r²SCAN predicts that a defect pair of an interstitial F atom and an interstitial F atom in GaInO$_4$Zn (P2/m, no. 10) (with its cations ordered, in its lowest form at each charge) (remark: not checked against measurements) has a lowest diagonal component of the elastic dipole tensor in its principal axes, for charge state -2 and a Fermi level at the valence band edge (positive if it swells the crystal) of 2.8 eV, an intermediate principal value of the elastic dipole tensor (positive = expansive) for charge state -2, Fermi level at the VBM of 19.4 eV and a largest principal elastic dipole component, q = -2, Fermi level referenced to and set at the VBM (positive sign for lattice dilation) of 27.7 eV.
r²SCAN predicts that an oxygen divacancy in monoclinic Ga$_2$O$_3$ (in its lowest form at each charge) (remark: not checked against measurements) has a lowest diagonal component of the elastic dipole tensor in its principal axes, for charge state +2 and a Fermi level at the valence band edge (positive if it swells the crystal) of -6.5 eV, an intermediate principal value of the elastic dipole tensor (positive = expansive) for charge state +2, Fermi level at the VBM of -0.3 eV and a largest principal elastic dipole component, q = +2, Fermi level referenced to and set at the VBM (positive sign for lattice dilation) of 4.5 eV.
r²SCAN gives C on O's site next to a vacancy of O in HfO2 (Pca21) (in the lowest form on its migration path) (remark: a rival form or path lies close; not checked against measurements) a lowest diagonal component of the elastic dipole tensor in its principal axes, for charge state -2 and a Fermi level at the valence band edge (positive if it swells the crystal) of 4.5 eV, an intermediate principal value of the elastic dipole tensor (positive = expansive) for charge state -2, Fermi level at the VBM of 7.2 eV and a largest principal elastic dipole component, q = -2, Fermi level referenced to and set at the VBM (positive sign for lattice dilation) of 13.5 eV.
HSE06 gives an interstitial Sc atom in Si (in its lowest form at each charge) (remark: the spin is unsure) a lowest diagonal component of the elastic dipole tensor in its principal axes, for charge state +1 and a Fermi level at the valence band edge (positive if it swells the crystal) of 7.7 eV, an intermediate principal value of the elastic dipole tensor (positive = expansive) for charge state +1, Fermi level at the VBM of 7.7 eV and a largest principal elastic dipole component, q = +1, Fermi level referenced to and set at the VBM (positive sign for lattice dilation) of 9.5 eV.
HSE06 predicts that O on C's site next to P on Si's site in 3C-SiC (F-43m) (in its lowest form at each charge) (remark: the pair may not be bound; not checked against measurements) has a lowest diagonal component of the elastic dipole tensor in its principal axes, for charge state +2 and a Fermi level at the valence band edge (positive if it swells the crystal) of -7.8 eV, an intermediate principal value of the elastic dipole tensor (positive = expansive) for charge state +2, Fermi level at the VBM of -7.8 eV and a largest principal elastic dipole component, q = +2, Fermi level referenced to and set at the VBM (positive sign for lattice dilation) of 13.2 eV.
r²SCAN predicts that C on N's site in β-Si3N4 (P63/m) (in its lowest form at each charge) (remark: not checked against measurements) has a lowest diagonal component of the elastic dipole tensor in its principal axes, for charge state -1 and a Fermi level at the valence band edge (positive if it swells the crystal) of 0.7 eV, an intermediate principal value of the elastic dipole tensor (positive = expansive) for charge state -1, Fermi level at the VBM of 8.4 eV and a largest principal elastic dipole component, q = -1, Fermi level referenced to and set at the VBM (positive sign for lattice dilation) of 8.9 eV.
r²SCAN predicts that a Re atom occupying an Al lattice site in AlN (in its lowest form at each charge) (remark: not checked against measurements) has a lowest diagonal component of the elastic dipole tensor in its principal axes, for charge state +2 and a Fermi level at the valence band edge (positive if it swells the crystal) of 2.5 eV, an intermediate principal value of the elastic dipole tensor (positive = expansive) for charge state +2, Fermi level at the VBM of 2.5 eV and a largest principal elastic dipole component, q = +2, Fermi level referenced to and set at the VBM (positive sign for lattice dilation) of 15.0 eV.
HSEsol gives C on Al's site next to C on Al's site in alpha-Al2O3 (R-3c) (in its lowest form at each charge) (remark: not checked against measurements) a lowest diagonal component of the elastic dipole tensor in its principal axes, for charge state +2 and a Fermi level at the valence band edge (positive if it swells the crystal) of -13.3 eV, an intermediate principal value of the elastic dipole tensor (positive = expansive) for charge state +2, Fermi level at the VBM of -6.2 eV and a largest principal elastic dipole component, q = +2, Fermi level referenced to and set at the VBM (positive sign for lattice dilation) of 28.0 eV.